DFT results

## HCOOH* dissociation into HCO* and OH* on Ru(0001) with 2.9 preadsorbed CH₂CHCH₂ per nm², lateral cell area: 1.02 nm²
r2SCAN+rVV10//rev-vdW-DF2 results
remark: the same calculation in rev-vdW-DF2 missed its lab check on clean surfaces' barriers
activation barrier relative to the adsorbed reactant: 0.14 eV
ΔΔE_TS (covered − clean, each vs. gas phase): -0.04 eV

## reaction Rh(C2H4)2(acac)* → Rh(C2H4)2* + acac* on Rh(211) precovered with 7.3 CO per nm², 1.78 nm² cell, acac: acetylacetonate
rev-vdW-DF2 results
remark: this method missed its lab check on clean surfaces' barriers; the barrier may be far too high, as the path may not begin at the reactant's lowest pose; a lower path may have been missed
activation barrier relative to the adsorbed reactant: 0.73 eV
apparent activation barrier, referenced to the gas-phase reactant: -0.87 eV

## elementary step SiH(CH₃)₃* → Si(CH₃)₃* + H* on N(CH₃)₂-covered Mo(110) with 4.5 preadsorbed N(CH₃)₂ per nm², lateral cell area: 1.12 nm²
RPBE//rev-vdW-DF2 results
remark: the layer rearranges into a higher form than its reference, and a lower one may exist; the reactant is unbound in this method, so this means little
activation barrier relative to the adsorbed reactant: 2.76 eV

## elementary step CHC* + * → CH* + C* on Ir(100)
r2SCAN+rVV10//rev-vdW-DF2 results
remark: the same calculation in rev-vdW-DF2 missed its lab check
activation barrier relative to the adsorbed reactant: 1.35 eV